Simulation summary

Crystal, Space group, Case, Functional, Remark, Result
ZrP2O6F2, P-3m1, -, rVV10, -, lowest zone-center optical phonon frequency (negative if imaginary) 23.71 cm^-1
LaYCN2O2, "P3m1, trigonal", P = 15 GPa, PBEsol, -, lowest zone-center optical phonon frequency (negative if imaginary) 98.70 cm^-1
Hg5MnSe2Te4, "P3m1, trigonal", -, MACE-MPA-0 (machine-learned potential), not the ground state, lowest zone-center optical phonon frequency (negative if imaginary) 16.31 cm^-1
Fe2Si, "P-3m1, trigonal", -, PET-OMat-S (machine-learned potential), -, lowest zone-center optical phonon frequency (negative if imaginary) 219.0 cm^-1
normal spinel Mg2TiO4, "Fd-3m, cubic", -, PBEsol, -, "lowest zone-center optical phonon frequency (negative if imaginary) 197.0 cm^-1; lattice thermal conductivity at 300 K, averaged over x, y and z 25.94 W/(m K); average κL at 300 K (isotopically pure) 26.50 W/(m K)"
AlS, "R-3m, rhombohedral", -, LDA, -, lowest zone-center optical phonon frequency (negative if imaginary) 85.85 cm^-1
Ca6AgAuGa4, "I4/mmm, tetragonal", -, PBEsol, -, lowest zone-center optical phonon frequency (negative if imaginary) 20.53 cm^-1
Cd2HgS2Te, Imm2, +1.5% biaxial strain in the (010) plane, LDA, -, lowest zone-center optical phonon frequency (negative if imaginary) 30.06 cm^-1
CdHgZn2Se4, "Cm, monoclinic", "ε_[100] = -2%, uniaxial", HSE06, -, lowest zone-center optical phonon frequency (negative if imaginary) 28.40 cm^-1
B20 RuGe, -, "+1% strain along the [110] axis, no transverse cell relaxation", SevenNet-0 (machine-learned potential), -, lowest zone-center optical phonon frequency (negative if imaginary) 67.13 cm^-1
Ta3W6Ti2Nb, "Immm, orthorhombic", -, PET-OMat-S (machine-learned potential), -, lowest zone-center optical phonon frequency (negative if imaginary) 98.39 cm^-1
Mg2Rh3In, "Cmmm, orthorhombic", "ε_[100] = -0.75%, uniaxial", r2SCAN, -, lowest zone-center optical phonon frequency (negative if imaginary) 86.70 cm^-1
HIrS2, "P3m1, trigonal", -, PBEsol, -, lowest zone-center optical phonon frequency (negative if imaginary) 307.5 cm^-1; average electronic part of the relative permittivity 10.35; static refractive index n(0) averaged over directions 3.217
Ba3As2, P-3m1, -, r2SCAN, -, lowest zone-center optical phonon frequency (negative if imaginary) 67.03 cm^-1
Cu2GaAlTe2Se2, "C2, monoclinic", -, r2SCAN, -, lowest zone-center optical phonon frequency (negative if imaginary) 60.27 cm^-1
MgCdPt2In2, "P-4m2, tetragonal", "biaxial ε∥ = -1%, (001) plane", PBEsol, -, lowest zone-center optical phonon frequency (negative if imaginary) 74.23 cm^-1